First-principles data

## Be3MgSe4 [P-43m]
TASK results
theoretical E_g (direct): 4.174 eV